crystal; symmetry; system; functional; remark; result
OH-terminated α-cristobalite SiO2(101) with 4.9 single Si-OH groups per nm²; -; band of the bend of OH bonded to Hf and Si (one mode per cell) at the reacting site after the step O-Hf(OMe)3* + H2O → O-Hf(OH)(OMe)2* + MeOH (earlier: Hf(OMe)4 monomer binds at O-H and loses OMe as MeOH), simulation cell of 1.6 nm²; PBEsol; "such values missed their lab check in r2SCAN+rVV10; the product may have lower forms"; harmonic frequency 946 cm⁻¹
baddeleyite-type HfO2; -; pair made of silicon on the hafnium site and zirconium on the hafnium site, charge -1, C1 symmetry, local vibrational mode: the 2nd highest of 2, mainly a stretch of O-Si; r²SCAN; "its lab check passed, but had no case like this; may lie within the host's longitudinal optical band"; "harmonic vibrational frequency 844 cm⁻¹; ω_harm (defect ²⁸Si → ³⁰Si) 839 cm⁻¹"
clean Ru(0001) surface; -; "band of the skeletal bend at N bonded to two C, Ru and Ta (mixed with the skeletal bend at Ta bonded to four N and three Ru; the lower in wavenumber of 2 such; 3 modes per cell) at the reacting site after the step Ta(NMe2)5 → Ta(NMe2)4* + NMe2*, simulation cell of 1.0 nm²"; r2SCAN+rVV10; "such values missed their lab check in r2SCAN+rVV10; the product may have lower forms"; "ω_harm (intensity-weighted mean) 476 cm⁻¹; harmonic frequency of the deuterated isotopologue (D replacing H) 424 cm⁻¹"
bare silicon (001) surface with a 2×1 reconstruction; -; "band of the Ge-B stretch of BH2 bonded to two Ge (the higher in wavenumber of 2 such; one mode per cell) at the reacting site after the step BH3(g) → BH2* + H* (at the two atoms of one dimer (bare Ge and bare Ge)), simulation cell of 2.4 nm²"; r2SCAN+rVV10; the product may have lower forms; "harmonic frequency 595 cm⁻¹; harmonic frequency of the deuterated isotopologue (D replacing H) 517 cm⁻¹"
cubic Y2O3; Ia-3; interstitial H next to interstitial H, charge 0, C1 symmetry, local vibrational mode: the highest of 6, mainly a stretch of O-H; HSE06 at r2SCAN's lattice; the structure may be metastable in r2SCAN; harmonic vibrational frequency 3502 cm⁻¹
AlN; -; pair made of a native nitrogen interstitial and a native nitrogen interstitial, charge +2, Cs symmetry, local vibrational mode: the 3rd highest of 4, mainly a stretch of N-N; r²SCAN; -; "harmonic vibrational frequency 1161 cm⁻¹; vibrational frequency in the harmonic approximation with both defect N atoms labeled as ¹⁵N rather than ¹⁴N 1140 cm⁻¹; ω_harm (¹⁴N → ¹⁵N at an N 1.37 Å from the defect N) 1146 cm⁻¹"
β-Si3N4(0001) with NH2 and NH coverages of 6.0 and 6.0 nm⁻²; -; "band of the Si-N stretch of NH2 bonded to Si (mixed with the bend of NH bonded to two Si; motion of the slab's own bonds; 2 modes per cell) at the reacting site after the step N-HfCl3* + NH3 → N-HfCl2(NH2)* + HCl (earlier: HfCl4 binds at N-H and loses Cl as HCl), simulation cell of 1.5 nm²"; r2SCAN+rVV10; "such values missed their lab check in r2SCAN+rVV10; the product may have lower forms"; ω_harm (intensity-weighted mean) 823 cm⁻¹
Ge(100)-(2×1), with one SH and one H on each dimer, and every SH on the same side of the row; -; "band of the rock of CH3 bonded to Si (mixed with the antisymmetric Si-C stretch of CH3 bonded to Si; the 3rd highest in wavenumber of 3 such; 3 modes per cell) at the reacting site after the step S-H* + SiMe3(NMe2) → S-SiMe3* + HNMe2, 1.3 nm² cell"; PBEsol; the product may have lower forms; ω_harm (intensity-weighted mean) 660 cm⁻¹